Calculations on the reaction Ni(EtCp)2(g) + SiH3CH3(g) → NiSi(s) + 2 cyclo[C(CHCH3)CHCHCHCH](g) + 1/2 C2H4(g) + 3 H2(g) with ωB97M(2) with measured sublimation enthalpies and rev-vdW-DF2's formation energy of the solid (remark: the same calculation in ωB97M-V missed its lab check) yield a reaction enthalpy at 298 K of 2.19 eV. With ωB97M-V with measured sublimation enthalpies and rev-vdW-DF2's formation energy of the solid, we obtain for the reaction Ru(tmm)(CO)3(g) + Al(CH3)3(g) → RuAl(s) + 2 CH3CCH(g) + 3 CO(g) + 3/2 H2(g) + CH4(g) (tmm: trimethylenemethane) (remark: this method missed its lab check) a reaction enthalpy at 298 K of 2.75 eV. Calculations on the reaction 1/3 Al(CH3)3(g) + 1/3 [CuCl]3(g) → Cu(s) + 1/3 AlCl3(g) + CH3(g) with ωB97M(2) with measured sublimation enthalpies (remark: the same calculation in ωB97M-V missed its lab check) yield a reaction enthalpy at 298 K of 0.84 eV. Calculations on the reaction Ir(CH2CHCHCH2)Cp(g) + 2/3 O2(g) → Ir(s) + CpH(g) + 5/6 CH2CHCHCH2(g) + 2/3 CO2(g) with ωB97M(2) with measured sublimation enthalpies (remark: the same calculation in ωB97M-V missed its lab check) yield a reaction enthalpy at 298 K of -2.30 eV. Calculations on the reaction Ti(N(CH3)2)4(g) + 9/4 [AlH(CH3)2]2(g) → Al3Ti(s) + 3/2 Al(CH3)3(g) + 4 CH3NCH2(g) + 2 H2(g) + 9/2 CH4(g) with ωB97M(2) with measured sublimation enthalpies and rev-vdW-DF2's formation energy of the solid (remark: the same calculation in ωB97M-V missed its lab check) yield a reaction enthalpy at 298 K of 3.04 eV. With ωB97M-V with measured sublimation enthalpies and rev-vdW-DF2's formation energy of the solid, we obtain for the reaction Co(iPr-dad)2(g) + AlH(CH3)2(g) → CoAl(s) + 14/3 CH3CCH(g) + 4 HCN(g) + 49/6 H2(g) (iPr-dad: 1,4-diisopropyl-1,4-diazabutadiene) (remark: this method missed its lab check) a reaction enthalpy at 298 K of 13.98 eV. Calculations on the reaction Ru(chd)(CO)3(g) + 4/3 O3(g) → Ru(s) + C6H6(g) + 3 CO2(g) + H2O(g) (chd: 1,3-cyclohexadiene) with ωB97M(2) with measured sublimation enthalpies (remark: the same calculation in ωB97M-V missed its lab check) yield a reaction enthalpy at 298 K of -11.65 eV. With CCSD(T) with measured sublimation enthalpies and rev-vdW-DF2's formation energy of the solid, we obtain for the reaction 3/2 [Cu(Me-amd)]2(g) + 3 [Al(CH3)2Cl]2(g) → Cu3Al(s) + 3 Al(Me-amd)Cl2(g) + 2 Al(CH3)3(g) + 6 CH3(g) (Me-amd: N,N'-dimethylacetamidinate) a reaction enthalpy at 298 K of 8.59 eV. With ωB97M(2) with measured sublimation enthalpies, we obtain for the reaction WH2Cp2(g) + 20 N2O(g) → W(s) + 10 CO2(g) + 6 H2(g) + 20 N2(g) (remark: the same calculation in ωB97M-V missed its lab check) a reaction enthalpy at 298 K of -59.99 eV. Calculations on the reaction Ti(CH3)2Cp2(g) + 2 SiH4(g) → TiSi2(s) + 4 C2H2(g) + 4 CH4(g) with ωB97M(2) with measured sublimation enthalpies and rev-vdW-DF2's formation energy of the solid (remark: the same calculation in ωB97M-V missed its lab check) yield a reaction enthalpy at 298 K of 3.83 eV. With CCSD(T) with measured sublimation enthalpies, we obtain for the reaction Pt(acac)2(g) + 19 O3(g) → Pt(s) + 6 CO2(g) + 4 CO(g) + 19 O2(g) + 7 H2O(g) (acac: acetylacetonate) a reaction enthalpy at 298 K of -70.03 eV. With ωB97M(2) with measured sublimation enthalpies and rev-vdW-DF2's formation energy of the solid, we obtain for the reaction Ni(CH2CHCH2)2(g) + 2 SiH3N(CH3)2(g) → NiSi2(s) + CH3CHCH2(g) + 2 HN(CH3)2(g) + CH2CCH2(g) + 2 H2(g) (remark: the same calculation in ωB97M-V missed its lab check) a reaction enthalpy at 298 K of 0.58 eV. Calculations on the reaction 5 TiCpCl3(g) + 24 SiH2Cl2(g) → Ti5Si3(s) + 5 CpH(g) + 21 SiHCl3(g) + 11 H2(g) with CCSD(T) with measured sublimation enthalpies and rev-vdW-DF2's formation energy of the solid yield a reaction enthalpy at 298 K of 3.31 eV. With ωB97M(2) with measured sublimation enthalpies, we obtain for the reaction Rh(CH2CHCHCH2)Cp(g) + 47/6 O3(g) → Rh(s) + 9 CO2(g) + 11/2 H2O(g) (remark: the same calculation in ωB97M-V missed its lab check) a reaction enthalpy at 298 K of -66.46 eV. Calculations on the reaction 2 Ni(PF3)4(g) + 3/2 [Al(N(CH3)2)3]2(g) → Ni2Al3(s) + 8 PF3(g) + 9 CH3NCH2(g) + 9/2 H2(g) with ωB97M(2) with measured sublimation enthalpies and rev-vdW-DF2's formation energy of the solid (remark: the same calculation in ωB97M-V missed its lab check) yield a reaction enthalpy at 298 K of 20.09 eV. With ωB97M-V with measured sublimation enthalpies and rev-vdW-DF2's formation energy of the solid, we obtain for Ni(CO)4(g) + 9 AlH(CH3)2(g) → NiAl3(s) + 6 Al(CH3)3(g) + 4 CO(g) + 9/2 H2(g) (remark: this method missed its lab check) a reaction enthalpy at 298 K of -4.56 eV. Calculations on the reaction 5 MoOCl4(g) + 3 SiCl4(g) + 21 H2(g) -> Mo5Si3(s) + 32 HCl(g) + 5 H2O(g), per formula unit of Mo5Si3 with ωB97M(2) with measured sublimation enthalpies and rev-vdW-DF2's formation energy of the solid (remark: the same calculation in ωB97M-V missed its lab check) yield a reaction enthalpy at 298 K of 3.73 eV. Calculations on the reaction TaH3Cp2(g) + 2 SiH4(g) → TaSi2(s) + 2 CpH(g) + 9/2 H2(g) with CCSD(T) with measured sublimation enthalpies and rev-vdW-DF2's formation energy of the solid yield a reaction enthalpy at 298 K of -0.76 eV. With ωB97M-V with measured sublimation enthalpies and rev-vdW-DF2's formation energy of the solid, we obtain for the reaction Ti(CH3)2Cp2(g) + 10 SiH2Cl2(g) → TiSi(s) + CpH(g) + 2 SiHCl3(g) + 7 SiCl2(g) + 7 CH4(g) (remark: this method missed its lab check) a reaction enthalpy at 298 K of 3.04 eV. With ωB97M(2) with measured sublimation enthalpies, we obtain for the reaction Ni(tmeda)Cl2(g) + H2O2(g) → Ni(s) + tmeda(g) + O2(g) + 2 HCl(g) (tmeda: tetramethylethylenediamine) (remark: the same calculation in ωB97M-V missed its lab check) a reaction enthalpy at 298 K of 2.77 eV. With ωB97M-V with measured sublimation enthalpies and rev-vdW-DF2's formation energy of the solid, we obtain for the reaction Mo((CH3)3CN)2(N(CH3)2)2(g) + 2 SiH3N(CH3)2(g) → MoSi2(s) + 2 CH3C(CH2)CH3(g) + 2 CH3NCH2(g) + 4 HCN(g) + 9 H2(g) (remark: this method missed its lab check) a reaction enthalpy at 298 K of 6.91 eV. With ωB97M-V with measured sublimation enthalpies and rev-vdW-DF2's formation energy of the solid, we obtain for the reaction Ni(CH2CHCH2)2(g) + 3 Al(CH3)3(g) + 5/2 H2(g) → NiAl(s) + 2 Al(CH2CHCH2)(CH3)2(g) + 5 CH4(g) (remark: this method missed its lab check) a reaction enthalpy at 298 K of -5.57 eV. Calculations on the reaction Co(Me-amd)2(g) + 4 H2O2(g) → Co(s) + 4 CO2(g) + 4 HCN(g) + 11 H2(g) (Me-amd: N,N'-dimethylacetamidinate) with ωB97M-V with measured sublimation enthalpies (remark: this method missed its lab check) yield a reaction enthalpy at 298 K of -5.96 eV. With ωB97M-V with measured sublimation enthalpies and rev-vdW-DF2's formation energy of the solid, we obtain for the reaction Cu(acac)2(g) + 3/2 [AlCl3]2(g) + 5/2 H2(g) → CuAl(s) + 2 Al(acac)Cl2(g) + 5 HCl(g) (acac: acetylacetonate) (remark: this method missed its lab check) a reaction enthalpy at 298 K of 1.12 eV.